{"formula": "ordered Ga0.5Al0.5Sb", "sg": "R3m, rhombohedral", "case": "at 0.5 GPa", "xc": "PBE", "volume [Å3/atom]": 29.8}
{"formula": "Ga3PAs2", "sg": "P3m1, trigonal", "case": "+2.25% shear, axes [1-100] and [0001]", "xc": "HSE06@PBE", "calculated minimum direct energy gap [eV]": 1.562}
{"formula": "BiSbS3", "sg": "C2/m, monoclinic", "xc": "r2SCAN+D3(BJ)", "average distance from the S site to the atoms in its nearest-neighbour shell [angstrom]": 2.588}
{"formula": "Ta2Mo3Co3", "sg": "Amm2, orthorhombic", "xc": "PBEsol", "DOS within ~0.2 eV of E_F [states/eV per atom]": 1.281}
{"formula": "bcc Na", "xc": "MS2", "DOS within ~0.2 eV of E_F [states/eV per atom]": 0.475, "Fermi-surface average of v_F [10⁵ m/s]": 10.47}
{"formula": "CdMgTe2", "sg": "P3m1", "xc": "PBE", "volume [Å3/atom]": 35.4}
{"formula": "Hg8S4Te3Se", "sg": "P3m1, trigonal", "xc": "Stillinger-Weber (force field)", "elastic stiffness constant C44 [GPa]": 16.91}
{"formula": "A15 V3As", "sg": "Pm-3n, cubic", "case": "biaxially strained by +1.5% in the (110) plane, cell otherwise fixed", "xc": "PBEsol", "lowest zone-center optical phonon frequency (negative if imaginary) [cm⁻¹]": 143.1}
{"formula": "Ta2MoReS8", "sg": "Cm, monoclinic", "case": "(100) plane strained biaxially by -1.2%", "xc": "r2SCAN+D3(BJ)", "volume [Å3/atom]": 18.1}
{"formula": "CoAg2Cu", "sg": "Pmm2, orthorhombic", "case": "(001) plane strained biaxially by -1.5%", "xc": "PBEsol", "remark": "doubtful", "Fermi-surface average of v_F [10⁵ m/s]": 2.770}
{"formula": "SnCuSi2O6", "sg": "C2/c, monoclinic", "xc": "PBEsol", "volume [Å3/atom]": 12.8}
{"formula": "CoCu3", "sg": "Cmmm, orthorhombic", "xc": "PBEsol", "calculated E_gap [eV]": 0.00}
{"formula": "CsTlBr3", "sg": "Fm-3m", "xc": "PBE", "volume [Å3/atom]": 41.6}
{"formula": "ordered Sn0.2Si0.8", "sg": "R3m, rhombohedral", "case": "with the lattice vectors of GeSi4", "xc": "PBEsol", "calculated E_gap [eV]": 0.00}
{"formula": "TiSiO4", "sg": "Cmmm, orthorhombic", "xc": "HSE06", "calculated minimum direct energy gap [eV]": 2.492}
{"formula": "CdPbSi2O7", "sg": "C2, monoclinic", "xc": "MACE-MPA-0 (machine-learned potential)", "remark": "without LO-TO splitting", "highest phonon wavenumber at q = 0 (without LO–TO splitting) [cm⁻¹]": 1038}
{"formula": "WO3", "sg": "Pm-3m", "case": "-2% biaxial strain in the (110) plane", "xc": "PBE", "remark": "doubtful", "lowest zone-center optical phonon frequency (negative if imaginary) [cm⁻¹]": -291.8}
{"formula": "GeSb2STe3", "sg": "Imm2", "xc": "PBE", "volume [Å3/atom]": 31.3}
{"formula": "KCrSb4", "sg": "Pnma, orthorhombic", "xc": "PBE", "largest single-site spin moment (m_max) [Bohr magnetons]": 2.950}
{"formula": "HfSn3O8", "sg": "P2", "xc": "HSEsol", "calculated minimum direct energy gap [eV]": 3.601}
{"formula": "MnO2", "sg": "P42nm, tetragonal", "xc": "PBE", "effective mass of electrons [mₑ]": 1.29}
{"formula": "BGeTe", "case": "free-standing 2D crystal", "xc": "MS2", "E_vac − E_CBM [eV]": 3.52}
{"formula": "ordered In0.5Al0.5N", "sg": "P3m1, trigonal", "case": "uniaxial [0001] strain of -1.5%", "xc": "PBE", "energy difference ΔE with respect to the unstrained lattice [meV per atom]": 2.424, "σ (uniaxial, tension positive) [GPa]": -3.625}
{"formula": "ordered GeSe0.5Te0.5", "sg": "Cm, monoclinic", "case": "Cm ordering, 56% unlike pairs", "xc": "r2SCAN", "configurational energy relative to the ordered Cm structure containing 39% unlike pairs [meV per atom]": -3.136}